First-principles data

formula & symmetry & case & functional & remark & DFT-RPBE ΔΔE_ads(C − O) [eV] \\
\hline
WCoP & Pnma & slab: large & RPBE & +2.29 eV on another face & 3.22 \\